First-principles data

ilmenite TiSnO$_{3}$, interstitial H atom | r²SCAN+rVV10 with HSE06 band edges (remark: further charges may be stable) | trap depth E$_{c}$ − E$_{t}$ (1+/1-) 0.59 eV
Lu$_{3}$B$_{5}$O$_{12}$ (space group Pmna), Zr incorporated on the Lu sublattice, site 4e at 0.13 0 0 | r²SCAN with HSE06 band edges | trap depth E$_{c}$ − E$_{t}$ (0/1-) 0.22 eV
Hf$_{2}$ON$_{2}$ (space group P1), S incorporated on the N sublattice, site 1a at 0.5 0.26 0.03 | r²SCAN with HSE06 band edges | trap depth E$_{c}$ − E$_{t}$ (1+/1-) 0.26 eV
Nb$_{2}$P$_{4}$O$_{15}$ (space group P2$_{1}$), F incorporated on the O sublattice, site 2a at 0.16 0.21 0.32 | r²SCAN with HSE06 band edges (remark: further charges may be stable) | trap depth E$_{c}$ − E$_{t}$ (1+/0) 1.26 eV
barium disilicate (BaSi$_{2}$O$_{5}$) (space group C2/c), As incorporated on the Si sublattice, site 8f at 0.07 0.11 0.77 | r²SCAN with HSE06 band edges (remark: further charges may be stable) | trap depth E$_{c}$ − E$_{t}$ (1-/3-) 0.43 eV
La$_{2}$TiO$_{5}$ (space group Pnma), antisite Ti on the La sublattice, site 4c at 0.1 0.25 0.22 | DFT-HSE06 | trap depth E$_{c}$ − E$_{t}$ (0/1-) 0.43 eV
X1-yttrium orthosilicate, Fe incorporated on the Y sublattice, site 4e at 0.03 0.13 0.23 | r²SCAN with HSE06 band edges | trap depth E$_{c}$ − E$_{t}$ (2-/3-) 0.12 eV
zinc hexafluorotitanate (ZnTiF$_{6}$) (space group R$\bar{3}$), interstitial H atom | DD-RSH-CAM | trap depth E$_{c}$ − E$_{t}$ (1+/0) 2.40 eV | trap depth E$_{c}$ − E$_{t}$ (0/1-) 0.81 eV
Zn$_{4}$B$_{6}$O$_{13}$ (space group I$\bar{4}$3m), Cl incorporated on the O sublattice, site 2a at 0 0 0 | r²SCAN with HSE06 band edges (remark: further charges may be stable) | trap depth E$_{c}$ − E$_{t}$ (1+/1-) 0.42 eV
HgCdO$_{2}$ (space group R$\bar{3}$m), F incorporated on the O sublattice | r²SCAN with HSE06 band edges (remark: further charges may be stable) | trap depth E$_{c}$ − E$_{t}$ (1+/0) 0.20 eV
YCuOSe (space group P4/nmm), V on Cu's site | r²SCAN with HSE06 band edges | trap depth E$_{c}$ − E$_{t}$ (1-/2-) 0.09 eV
monoclinic Ba$_{2}$BiSbO$_{6}$, La incorporated on the Ba sublattice | r²SCAN with HSE06 band edges | trap depth E$_{c}$ − E$_{t}$ (1+/1-) 0.29 eV
cubic copper nitride, Cd incorporated on the Cu sublattice | r²SCAN with HSE06 band edges (remark: further charges may be stable) | trap depth E$_{c}$ − E$_{t}$ (1+/1-) 0.03 eV
yttrium scandate (YScO$_{3}$) (space group Pnma), Zr incorporated on the Sc sublattice | r²SCAN with HSE06 band edges (remark: further charges may be stable) | trap depth E$_{c}$ − E$_{t}$ (2-/3-) 0.26 eV
hexagonal barium titanate, Ti self-interstitial | r²SCAN with HSE06 band edges (remark: further charges may be stable; The perfect crystal gains by a distortion that a defect or a carrier set off in another calculation, so it is probably unstable at 0 K, and these numbers are for the undistorted form) | trap depth E$_{c}$ − E$_{t}$ (4+/3+) 0.76 eV
TiGeO$_{4}$ (space group Cmmm), O vacancy, site 4h at 0.2 0 0.5 | DD-RSH-CAM (remark: further charges may be stable) | trap depth E$_{c}$ − E$_{t}$ (2+/1+) 0.29 eV | trap depth E$_{c}$ − E$_{t}$ (1+/0) 0.23 eV
triclinic silver dimolybdate, Fe incorporated on the Mo sublattice, site 2i at 0.33 0.32 0.75 | r²SCAN with HSE06 band edges | trap depth E$_{c}$ − E$_{t}$ (1-/2-) 0.91 eV | trap depth E$_{c}$ − E$_{t}$ (2-/3-) 0.54 eV
Ti$_{2}$O(PO$_{4}$)$_{2}$ (space group P$\bar{1}$), F incorporated on the O sublattice, site 2i at 0.25 1.0 0.11 | DD-RSH-CAM (remark: further charges may be stable) | trap depth E$_{c}$ − E$_{t}$ (1+/0) 2.65 eV
Sr$_{3}$ScP$_{3}$ (space group P2$_{1}$/c), Sc self-interstitial | DFT-HSE06 (remark: further charges may be stable) | trap depth E$_{c}$ − E$_{t}$ (2+/1+) 0.51 eV
Ba$_{3}$Lu$_{4}$O$_{9}$ (space group R3), F incorporated on the O sublattice, site 9b at 0.0 0.54 0.58 | r²SCAN with HSE06 band edges (remark: further charges may be stable) | trap depth E$_{c}$ − E$_{t}$ (1+/0) 0.39 eV
ferroelectric orthorhombic zirconia, interstitial Cu atom | r²SCAN with HSE06 band edges (remark: further charges may be stable) | trap depth E$_{c}$ − E$_{t}$ (3+/2+) 4.61 eV
ilmenite-type zinc metatitanate, O vacancy | DD-RSH-CAM (remark: further charges may be stable) | trap depth E$_{c}$ − E$_{t}$ (0/1-) 1.46 eV
GeNb$_{2}$O$_{6}$ (space group Cc), As incorporated on the Ge sublattice | r²SCAN with HSE06 band edges (remark: further charges may be stable) | trap depth E$_{c}$ − E$_{t}$ (1+/0) 0.30 eV
YBS$_{3}$O$_{12}$ (space group C2/c), Zr incorporated on the Y sublattice | r²SCAN with HSE06 band edges | trap depth E$_{c}$ − E$_{t}$ (0/1-) 0.80 eV
chalcopyrite copper aluminum disulfide, Gd incorporated on the Cu sublattice | r²SCAN with HSE06 band edges (remark: 4f levels left out) | trap depth E$_{c}$ − E$_{t}$ (1-/2-) 0.01 eV
columbite-type zinc metavanadate, Mo incorporated on the vanadium sublattice | r²SCAN with HSE06 band edges (remark: further charges may be stable) | trap depth E$_{c}$ − E$_{t}$ (1+/0) 0.66 eV
Ba2ZrTiO6 (space group Fm-3m), Ti on Zr's site | DD-RSH-CAM | trap depth E$_{c}$ − E$_{t}$ (0/1-) 0.59 eV | trap depth E$_{c}$ − E$_{t}$ (1-/2-) 0.41 eV
orthorhombic black phosphorus, substitutional Se | DFT-HSE06 | trap depth E$_{c}$ − E$_{t}$ (1+/0) 0.38 eV | trap level E$_{t}$ − E$_{v}$ (0/1-) 0.48 eV | trap depth E$_{c}$ − E$_{t}$ (0/1-) 0.06 eV